According to DD-PBE0 on HSE06 geometries, the silicon–zinc complex (SiAs–ZnGa) in gallium arsenide (charge -1, spin 1/2, about C3v symmetry, nucleus: As with 4 Ga at 2.45 to 2.48 Å, 3.95 Å from the atom with the most spin, mean of 3 alike) (remark: the isotropic part lacks core polarization) has an isotropic ⁷⁵As hyperfine coupling a of 29.4 MHz and an axial ⁷⁵As hyperfine coupling b (A∥ = a + 2b) of 15.8 MHz.
According to TASK on r2SCAN geometries, Zn2SnO4 (P4122) with 6.25% Sb substitution for Zn (1.5×10²¹ cm⁻³) (neutral dopant in a periodic supercell, site coordinated by 4 O, undoped r2SCAN lattice parameters, site symmetry 2, without SOC) (remark: the same calculation in HSE06 missed its lab check) has a rise of the absorption edge (undoped host with as many electrons in rigid bands) of 1.284 eV, an optical effective mass (undoped host with as many electrons in rigid bands) of 0.487 m_e and a unscreened plasma energy (undoped host with as many electrons in rigid bands) of 2.09 eV.
At the optB88-vdW//rev-vdW-DF2 level, the surface reaction SiH(CH3)3_ads → Si(CH3)3_ads + H_ads on Mo(110) with 8.0 × 10¹⁴ cm⁻² of preadsorbed Cl (1.12 nm² surface supercell) (remark: the same calculation in rev-vdW-DF2 missed its lab check on clean surfaces' barriers; the layer rearranges into a higher form than its reference, and a lower one may exist) shows an activation barrier from the adsorbed reactant of 0.79 eV and an energy of the transition state relative to the gas-phase reactant of 0.30 eV.
At the TASK level, O vacancy near the amorphous HfO2/amorphous Al2O3 interface (a-Al2O3 side, 3.0 Å from interface 1, site with 3 Al nearest neighbors) (remark: one site in one model; not converged with the cell's size; a lower structure may be missing; the same calculation in HSE06 missed its lab check) shows an effective correlation energy U (charge +1) of -0.92 eV.
According to ωB97M-V//ωB97X-D3(BJ), the gas-phase dissociative electron attachment e⁻ + P(NHMe)3 → P(NHMe)2⁻ + NHMe (remark: not checked against measurements) has a thermochemical threshold energy at 0 K of 2.76 eV.
At the r²SCAN level, an In atom (bonded to 4 O; 3.98 Å from the defect) at an O vacancy holding one H (charge +1; as H on metal; the missing O was bonded to 4 Zn; nearest metals Zn at 1.8 Å, Zn at 2.1 Å, Zn at 2.7 Å, Zn at 2.8 Å and Ga at 3.5 Å) in amorphous In-Ga-Zn oxide (In:Ga:Zn = 1:3:6) (remark: such values missed their lab check, which had only other elements; a learned potential made the glass) shows a quadrupole coupling C_Q of ¹¹⁵In of -275 MHz and a field-gradient asymmetry η of 0.78.
At the HSE06 on r2SCAN+rVV10 geometries level, polar orthorhombic (Pca21) HfO2 with Ba on 3.12% of the cation sites and Ta on 6.25% of the cation sites (zero stress, one Hf29Ta2BaO64 SQS supercell, best unconstrained minimum-energy path found for switching 32 f.u.) (remark: not checked against measurements) shows a switching barrier of 56.3 meV per formula unit.
At the HISS level, an S vacancy with added Cl near the interface of amorphous HfO2 on monolayer WS2 (defect depth 1.5 Å from interface 1, host monolayer WS2) (remark: one site in one model; includes a wider rearrangement of the stack; its depth differs with its charge; the same calculation in HSE06 missed its lab check) shows a transition level above valence band of monolayer WS2 (+1/-1) of 1.55 eV and a transition level above valence band of monolayer WS2 (-1/-2) of 1.45 eV.